{"formula": "gas-phase protolysis Rh(C2H4)2(acac) + PH3 → Rh(C2H4)2(PH2) + Hacac", "case": "Hacac: acetylacetone (enol), acac: acetylacetonate", "xc": "r²SCAN-D4//ωB97X-D3(BJ)", "remark": "the same calculation in ωB97M-V missed its lab check on transition metals' reaction enthalpies", "ΔH_rxn at 298 K [kJ/mol]": 74.2}
{"formula": "the gas-phase ligand exchange Si(OCH3)4 + Zn(C2H5)2 → Si(CH2CH3)(OCH3)3 + Zn(C2H5)(CH3O)", "xc": "PW6B95-D3(BJ)//ωB97X-D3(BJ)", "remark": "not checked against measurements", "ΔH_rxn at 298 K [kJ/mol]": 47.0}
{"formula": "reaction SiH3N(CH3)2* → SiH2N(CH3)2* + H* on Si-terminated IrSi(011) (axes b < a < c) precovered with 3.8 PF3 per nm²", "case": "1.57 nm² cell", "xc": "optB88-vdW//rev-vdW-DF2", "remark": "the same calculation in rev-vdW-DF2 missed its lab check on clean surfaces' barriers; the layer rearranges into a higher form than its reference, and a lower one may exist", "transition-state energy relative to the adsorbed reactant [eV]": 0.41}
{"formula": "amorphous indium-zinc oxide (2:1 In:Zn)", "case": "Zn atom (bonded to 4 O at 1.91 to 2.18 Å), defect-free, quenched sample 5", "xc": "LAK on r²SCAN geometries", "remark": "such values missed their lab check; a learned potential made the glass", "nuclear quadrupole coupling constant C_Q of ⁶⁷Zn [MHz]": 28.5}
{"formula": "HZO", "sg": "Pc", "case": "manganese dopant on a hafnium site (Mn_Hf), polar orthorhombic phase, Hf and Zr in alternate (001) planes, charge -2, spin 5/2, about C1 symmetry, nucleus: O with 1 Hf at 2.08 Å, 2 Zr at 2.11 to 2.20 Å and 1 Mn at 2.34 Å, 2.34 Å from the atom with the most spin", "xc": "PBEsol on HSE06 geometries", "isotropic hyperfine interaction with the oxygen-17 nucleus [MHz]": -6.50, "¹⁷O dipolar hyperfine coupling T (A∥ = a_iso + 2T) [MHz]": -1.27, "electric quadrupole interaction constant eQV_zz/h of O-17 [MHz]": 1.00, "∫(ρ↑ − ρ↓) dV over the atom's Voronoi cell [electrons]": 0.043}
{"formula": "bare θ-TaN(0001), ending in Ta", "case": "O atom (in C5HF6O2; bonded to C, and to 3 Ta of the surface; one of 2 alike) of reacted hexafluoroacetylacetone (enol) (split into C5HF6O2 (on Ta) and H (on Ta)), coverage 1.12 per nm²", "xc": "PBEsol ΔSCF on r²SCAN+rVV10 geometries", "remark": "not checked against measurements; the surface is metastable, as it has a lower form; other products may be lower", "core-level O 1s binding-energy shift (relative to O bonded to C in gaseous Hhfac, after adding the adsorbate-free surface's work function) [eV]": -1.00}
{"formula": "amorphous gallium-zinc oxide (1:2 Ga:Zn)", "case": "Zn atom (bonded to 4 O; 3.60 Å from the defect) at an O vacancy with one H 2.4 Å away (charge -1; as H on metal; the missing O was bonded to 1 Ga and 3 Zn; the metals nearest to the vacant site are Zn at 1.6 Å, Ga at 1.8 Å, Zn at 2.0 Å, Zn at 2.5 Å and Zn at 3.5 Å)", "xc": "HSE06 on r²SCAN geometries", "remark": "such values missed their lab check; a learned potential made the glass; metals trap two of the electrons, and in HSE06 such forms are almost never as stable as charge +1", "nuclear quadrupole coupling constant C_Q of ⁶⁷Zn [MHz]": 47.1}
{"formula": "Ga on Hf's site near the interface of amorphous HfO2 on amorphous InGaZn4O7", "case": "6.0 Å into the amorphous HfO2 from interface 2, at a site bonded to 6 O", "xc": "HSE06", "remark": "one site in one model; a charge may be bound only by the small cell", "total spin moment in charge state 0 [μ_B]": 1, "minimum bond length at the Ga atom (Ga–O bond), charge state 0 [angstrom]": 1.842, "IAO charge of the Ga atom, charge state 0 [e]": 1.04, "peak single-atom spin from Hirshfeld population analysis, on O, in the 0 charge state [μ_B]": 0.73}
{"formula": "amorphous gallium-zinc oxide (5:1 Ga:Zn)", "case": "O atom (bonded to 3 Ga; 3.37 Å from the defect) at interstitial H (charge -1; as H on metal; nearest metals Ga at 1.5 Å, Ga at 2.7 Å, Ga at 2.8 Å, Ga at 3.2 Å and Zn at 3.4 Å)", "xc": "HSE06 on r²SCAN geometries", "remark": "such values missed their lab check; a learned potential made the glass; usually not the lowest form at this charge", "NQCC C_Q for ¹⁷O [MHz]": 5.99}
{"formula": "MgAl2O4 in non-crystalline form", "case": "one Kr atom, at one cell's bottleneck, in a ring of 5 Al and 5 O atoms, centred 1.59 Å from the nearest atom of the undisturbed glass, closest contact Kr to O 2.54 Å", "xc": "PBE0-D3(BJ) on r²SCAN+rVV10 geometries", "remark": "not checked against measurements; a learned potential made the glass; bonds of the glass change; a lower path may be missing; the top is approximate, as no saddle converged", "energy barrier for permeation from the gas phase to the highest saddle point on the most favourable path through the glass [eV]": 4.99, "Ea for diffusion (highest transition state on the easiest route through the glass vs. the most stable site) [eV]": 3.88}
{"formula": "amorphous indium-gallium oxide (2:1 In:Ga)", "case": "O atom (bonded to 2 In and 1 Ga; 3.50 Å from the defect) at an O vacancy holding two H (charge 0; as two H on metals; the missing O was bonded to 4 In; nearest metals In at 2.2 Å, In at 2.2 Å, In at 2.3 Å, In at 2.4 Å and Ga at 3.7 Å)", "xc": "LAK on r²SCAN geometries", "remark": "such values missed their lab check; a learned potential made the glass", "NQCC C_Q for ¹⁷O [MHz]": 5.20}
{"formula": "H-transfer step from adsorbed CH3CHOH to the Pt(111) surface, CH3CHOH* → CH3CHO* + H*", "xc": "RPBE//rev-vdW-DF2", "remark": "not checked against measurements", "surface reaction energy ΔE, each adsorbate in its own cell [eV]": 0.64}
{"formula": "HfO2/SiO2/Si(001)", "case": "O atom (bonded to 1 Si at 1.60 Å and 1 Hf at 2.04 Å with an angle of 124°; 2.7 Å from the defect's centre; 0.5 Å into the amorphous SiO2 from the SiO2/HfO2 interface nearest the channel's upper face) at interstitial O (charge -2; 3.1 Å into the amorphous SiO2 from the SiO2/HfO2 interface nearest the channel's upper face) in a stack", "xc": "PBEsol ΔSCF on HSE06 geometries", "remark": "atoms' shifts narrowly missed their lab check; one small model of the interface; includes a wider rearrangement of the stack; atoms move off their sites", "O 1s CLS vs. the average BE in the interior of the defect-free a-SiO2 layer atop the channel [eV]": -1.91, "ΔEIS(O 1s) relative to the mean line in defect-free amorphous SiO2 on the channel's upper face [eV]": -1.37, "screening part of the O 1s core-level binding-energy shift vs. the average line in defect-free a-SiO2 on the channel's upper face [eV]": -0.54}
{"formula": "molybdenum mononitride", "sg": "Pnma", "case": "sodium dopant on a molybdenum site (Na_Mo), rich limits set by the pure elements or spontaneous vacancies, ignoring other compounds", "xc": "optB86b-vdW on r²SCAN geometries", "remark": "not checked against measurements; the perfect host can distort, which makes this less sure", "solution energy of Na under Mo-rich conditions, relative to bulk Na [eV]": 0.86, "solution energy of Na under N-rich conditions, relative to bulk Na [eV]": -0.21}
{"formula": "amorphous mixed oxide of indium, gallium and zinc in the atomic proportions 1:4:1", "case": "O atom (bonded to 3 Ga; 2.78 Å from the defect) at interstitial H (charge +1; as a hydroxyl; nearest metals Ga at 2.3 Å, Ga at 2.4 Å, Ga at 2.7 Å, Ga at 3.0 Å and Ga at 3.0 Å)", "xc": "HSE06 on r²SCAN geometries", "remark": "such values missed their lab check; a learned potential made the glass", "NQCC C_Q for ¹⁷O [MHz]": 4.42}
{"formula": "pristine Rh(111)", "case": "ordered monolayer of the phosphonic acid C10H6F17O3P (R-PO(OH)2 → RPO3H* + ½ H2, R = 1H,1H,2H,2H-perfluorodecyl), 2.68 molecules per nm², 1 per cell", "xc": "optB88-vdW on rev-vdW-DF2 geometries", "remark": "this kind of calculation missed its lab check; such changes were mostly too negative; noisy by about 0.05 eV", "work function shift relative to the uncoated surface [eV]": -0.05}